Calculations on ScTi2Te4 (C2/m) with r2SCAN+rVV10 yield a net magnetic moment μ of 0.00 Bohr magnetons per atom. Calculations on Ca3Pt3Ga8 (C2/m) with r2SCAN yield a mean Ca Bader volume of 13.1 Å^3, a mean Pt Bader volume of 25.9 Å^3 and a mean Ga Bader volume of 17.5 Å^3. With r2SCAN+rVV10, we obtain for AlAsS4 (I222) a formation energy relative to the convex hull of 101 meV/atom, a cohesive energy E_c of 3.68 eV/atom and a mass density of 2.49 g/cm³. Calculations on VCr2Fe (F-43m) with r2SCAN yield a magnetization of 0.20 T and a spin polarization at E_F of 62 %. Calculations on Ba2CuAu3Bi4 (P-4m2) with r2SCAN+rVV10 yield a mean Ba Bader volume of 28.3 Å^3, a mean Cu Bader volume of 18.7 Å^3, a mean Au Bader volume of 27.9 Å^3 and a mean Bi Bader volume of 29.8 Å^3. With r2SCAN+U, we obtain for SrCuCr2O8 (P-1) a net magnetic moment μ of 0.08 Bohr magnetons per atom. Calculations on BaNi2Sb2 (C2/m) with r2SCAN yield a CIELAB lightness of 66, a CIELAB a* (+ red, − green) of 10, a b* value of 7 and a metric chroma C*_ab of 12. Calculations on YRh7 (Fm-3m) with r2SCAN yield an elastic constant C11 of 337 GPa, an elastic constant C12 of 168 GPa and an elastic constant C44 of 154 GPa.